| Crystal | System | Theory | Remark | Result |
|---|---|---|---|---|
| Be-substituted AlP (F-43m, 3.12% Be occupancy on the Al site, 7.6×10²⁰ cm⁻³) | neutral dopants arranged periodically, fixed undoped r2SCAN cell, without spin-orbit interaction | HSE06 on r2SCAN geometries | not checked against measurements | band velocity at the Fermi surface normalized to the undoped band's (corrected for the dopant array's band folding) 1; Fermi-surface spectral weight of the unfolded band 96 %; Be character of the band at the Fermi surface 1.3 %; pre-doping band weight on the replaced atom at EF 0.5 % |
| AlSb (F-43m) with Cd on 1.56% of the Al sites (2.7×10²⁰ cm⁻³) | periodic array of neutral dopants, at the undoped r2SCAN+rVV10 lattice, no spin-orbit coupling | TASK on r2SCAN geometries | not checked against measurements | band velocity at the Fermi surface normalized to the undoped band's (corrected for the dopant array's band folding) 0.91; Fermi-surface spectral weight of the unfolded band 80 %; Cd character of the band at the Fermi surface 2.8 %; pre-doping band weight on the replaced atom at EF 0.2 % |
| cubic ZnS (F-43m) with Cl on 6.25% of the S sites (1.6×10²¹ cm⁻³) | periodic array of neutral dopants, at the undoped r2SCAN lattice, no spin-orbit coupling | HSE06 on r2SCAN geometries | not checked against measurements | band velocity at the Fermi surface normalized to the undoped band's (corrected for the dopant array's band folding) 1.07; Fermi-surface spectral weight of the unfolded band 81 %; Cl character of the band at the Fermi surface 5.4 %; pre-doping band weight on the replaced atom at EF 3.4 % |